Computed values

Crystal	Space group	Functional	m_h* (harmonic average over directions) [m0]
KPH2	Imm2	DFT (PBEsol)	0.623